## tetragonal Ca4As2O(001)/tetragonal HfSiO4(110) interface
r²SCAN+rVV10 results
work of interfacial separation: 0.54 J m-2
shortest interatomic distance across the interface: 2.36 angstrom
interfacial dipole shift: -0.14 eV

## GaSe(0001) (P63/mmc)/tetragonal GdVO4(100) interface
r²SCAN+rVV10 results
work of interfacial separation: 0.33 J m-2
shortest interatomic distance across the interface: 3.01 angstrom
interfacial dipole shift: -0.24 eV

## ML MoTe2/amorphous Si0.6Ho0.4O1.8 interface
r²SCAN with hybrid band edges results
remark: a learned potential made the glass; this method failed its lab check; 4f levels left out
conduction band offset of the insulator with respect to the semiconductor: 2.459 eV
valence band offset of the semiconductor with respect to the insulator: 3.882 eV

## Pt impurity at the Mo site of the MoSi2(110)/Si(111) heterointerface, 0.49×10¹⁴ cm⁻²
DFT (r2SCAN) results
remark: another sort of site lies lower; a nearly equal site gives another shift; an idealized interface; this method failed its lab check
Δφ_Bn, doped minus clean interface: -0.09 eV